Simulation summary

Crystal, Space group, Case, Theory, Remark, Result, lab value
ordered Ta0.5Nb0.5Ni3, No. 25, ε_biax = +0.75% in the (100) plane, DFT (PBE), -, electronic DOS in a window of about ±0.2 eV centered on the Fermi energy 0.656 states/eV per atom; strain-induced change in total energy 1.602 meV per atom; mean in-plane stress (negative in compression) 2.862 GPa, -
InTi2N MAX phase, -, at 9 gigapascals, DFT (PBEsol), -, electronic DOS in a window of about ±0.2 eV centered on the Fermi energy 0.480 states/eV per atom, -
VTaN, No. 129, -, DFT (PBE), -, electronic DOS in a window of about ±0.2 eV centered on the Fermi energy 0.489 states/eV per atom, -
PtTiSSe3, No. 156, -, DFT (PBE), -, electronic DOS in a window of about ±0.2 eV centered on the Fermi energy 0.294 states/eV per atom, -
TiWGe, P-62m, -1% biaxial strain in the (11-20) plane, DFT (PBEsol), -, electronic DOS in a window of about ±0.2 eV centered on the Fermi energy 0.862 states/eV per atom; strain-induced change in total energy 2.675 meV per atom; mean in-plane stress (negative in compression) -2.701 GPa, -
HfMoSe3Te, P3m1, -, PBE+D3(BJ), -, electronic DOS in a window of about ±0.2 eV centered on the Fermi energy 0.398 states/eV per atom, -
Pd2Si, No. 194, at 10 gigapascals, LDA+SOC, -, electronic DOS in a window of about ±0.2 eV centered on the Fermi energy 0.447 states/eV per atom, -
NiPd2PtSi4, No. 6, ε_biax = +2.4% in the (100) plane, TPSS, -, electronic DOS in a window of about ±0.2 eV centered on the Fermi energy 0.320 states/eV per atom, -
MoAlGeN, No. 187, at 1.5 gigapascals, r2SCAN meta-GGA, -, electronic DOS in a window of about ±0.2 eV centered on the Fermi energy 0.470 states/eV per atom, -
ZnHgMgTe3, No. 156, -, DFT (PBEsol), -, electronic DOS in a window of about ±0.2 eV centered on the Fermi energy 0.491 states/eV per atom, -
Cu2AsCl, P3m1, -1% biaxial strain in the (0001) plane, DFT (PBEsol), -, electronic DOS in a window of about ±0.2 eV centered on the Fermi energy 0.358 states/eV per atom; mean Fermi speed 5.152 10⁵ m/s; strain-induced change in total energy 1.096 meV per atom; mean in-plane stress (negative in compression) -0.924 GPa, -
TiNiAl4, Amm2, +1.5% shear strain between [100] and [001], DFT (PBEsol), -, electronic DOS in a window of about ±0.2 eV centered on the Fermi energy 0.544 states/eV per atom; strain-induced change in total energy 0.944 meV per atom; shearing stress 1.402 GPa, -
WP, No. 186, -, DFT (PBE), -, electronic DOS in a window of about ±0.2 eV centered on the Fermi energy 0.659 states/eV per atom, -
hexagonal MoP, -, -, DFT (PBE), -, electronic DOS in a window of about ±0.2 eV centered on the Fermi energy 0.405 states/eV per atom; mean Fermi speed 6.025 10⁵ m/s, -
Sc3TiN4, Pm-3m, "+3% uniaxial strain along [111], other dimensions held", DFT (PBE), -, electronic DOS in a window of about ±0.2 eV centered on the Fermi energy 0.169 states/eV per atom, -
SnPb3, P-4m2, -, DFT-LDA, -, electronic DOS in a window of about ±0.2 eV centered on the Fermi energy 0.264 states/eV per atom, -
Hf2N, P42/mnm, +2% biaxial strain in the (001) plane, DFT (PBE), -, electronic DOS in a window of about ±0.2 eV centered on the Fermi energy 0.412 states/eV per atom, -
Li4CuAsF3, P6/mmm, -, DFT (PBEsol), -, electronic DOS in a window of about ±0.2 eV centered on the Fermi energy 0.446 states/eV per atom, -
ordered Zr0.25Hf0.25Ti0.5Si, No. 47, -, r2SCAN meta-GGA, -, electronic DOS in a window of about ±0.2 eV centered on the Fermi energy 0.485 states/eV per atom, -
KYIrO4, I4mm, -, DFT (PBE), -, electronic DOS in a window of about ±0.2 eV centered on the Fermi energy 0.690 states/eV per atom; maximum site-projected spin moment 0.000 μB, -
α-Ta, -, -, DFT (PBEsol), -, electronic DOS in a window of about ±0.2 eV centered on the Fermi energy 1.304 states/eV per atom; mean Fermi speed 6.139 10⁵ m/s; G_VRH 66.89 GPa; aggregate Young's modulus Y (VRH) 181.3 GPa; elastic constant C11 284.2 GPa; elastic constant C12 171.5 GPa, "shear modulus = 69 GPa (bcc (A2)), Young's modulus = 186 GPa (bulk), C11 = 261 GPa (bcc, single crystal, 300 K, adiabatic), C12 = 154.46 GPa (cubic, single crystal, 298 K)"
TiSb, No. 194, -, r²SCAN+rVV10, -, electronic DOS in a window of about ±0.2 eV centered on the Fermi energy 0.668 states/eV per atom, -
CV2, No. 164, ε_biax = +1.5% in the (0001) plane, DFT (PBE), -, electronic DOS in a window of about ±0.2 eV centered on the Fermi energy 0.562 states/eV per atom; mean Fermi speed 2.170 10⁵ m/s, -
gamma-CuTi, No. 129, -, r2SCAN meta-GGA, -, electronic DOS in a window of about ±0.2 eV centered on the Fermi energy 0.570 states/eV per atom; mean Fermi speed 3.831 10⁵ m/s, -
CuZnO2, No. 99, -, DFT (PBEsol), doubtful, electronic DOS in a window of about ±0.2 eV centered on the Fermi energy 0.232 states/eV per atom, -
Ni, -, -, r2SCAN meta-GGA, -, electronic DOS in a window of about ±0.2 eV centered on the Fermi energy 1.229 states/eV per atom; mean Fermi speed 3.567 10⁵ m/s; spin polarisation in the vicinity of the Fermi level -76.90 %; maximum site-projected spin moment 0.814 μB, "ordered moment = 0.6 μB (fcc, for Ni, 0 K, neutron diffraction)"
MoCeBa2S6, No. 123, -, DFT (PBE), doubtful, electronic DOS in a window of about ±0.2 eV centered on the Fermi energy 0.399 states/eV per atom, -
Ti2SiGe, Pmmm, -, PBE+SOC, -, electronic DOS in a window of about ±0.2 eV centered on the Fermi energy 0.606 states/eV per atom, -
Cu4YLi, No. 216, -, DFT-LDA, -, electronic DOS in a window of about ±0.2 eV centered on the Fermi energy 0.582 states/eV per atom; G_VRH 41.03 GPa; aggregate Young's modulus Y (VRH) 110.3 GPa; elastic constant C11 170.4 GPa; elastic constant C12 91.58 GPa; elastic constant C44 42.14 GPa, -
AuNiCs2F6, No. 225, -, DFT (PBE), doubtful, electronic DOS in a window of about ±0.2 eV centered on the Fermi energy 0.163 states/eV per atom; spin polarisation in the vicinity of the Fermi level 88.67 %, -
Ru2Ta3, No. 123, -, DFT (PBEsol), -, electronic DOS in a window of about ±0.2 eV centered on the Fermi energy 0.961 states/eV per atom, -
Ni3CoGeSi3, No. 6, ε_biax = +1% in the (001) plane, DFT (PBE), "doubtful: the average over energy may be far from the value at the Fermi level itself, and can even change the other way", electronic DOS in a window of about ±0.2 eV centered on the Fermi energy 0.290 states/eV per atom, -